Simulation summary

r²SCAN run on Ca3Ag3Ga8(100) surface in Immm finished: electron work function = 4.0 eV
r²SCAN run on Ta5Ru6Rh(100) surface in Immm finished: electron work function = 4.7 eV
r²SCAN run on ThPd in Pnma, (102) surface finished: electron work function = 3.3 eV
r2SCAN+rVV10 run on TiV2Mo(013) surface in Immm finished: electron work function = 3.9 eV
r²SCAN run on MAB phase manganese aluminium boride(061) surface finished: electron work function = 4.4 eV
GGA-PBEsol run on L21 YbAu2In(331) surface finished: electron work function = 4.0 eV
GGA-PBEsol run on Nb4CoSi(332) surface in P4/mcc, NM calculation finished: electron work function = 4.3 eV
r²SCAN run on Pd6Te(11-20) surface in R-3m finished: electron work function = 4.9 eV
r²SCAN run on SmNi2Sn2(100) surface in P4/nmm, NM calculation finished: electron work function = 4.2 eV
GGA-PBEsol run on Hf4PdAg(001) surface in P4/mmm finished: electron work function = 4.3 eV
r²SCAN run on RhAuSn2(11-20) surface in P-3m1 finished: electron work function = 4.5 eV
r²SCAN run on LiMg2Ag2 in Cmcm, (010) surface finished: electron work function = 3.2 eV
r²SCAN run on Fe5Si(01-12) surface in P-3m1 finished: electron work function = 4.8 eV
r²SCAN run on SrMnN2(100) surface in P21/c finished: electron work function = 2.1 eV
r²SCAN run on ZnAl(10-17) surface in R-3m finished: electron work function = 4.1 eV
r²SCAN run on GdNiSi2 in Cmcm, (110) surface finished: electron work function = 3.2 eV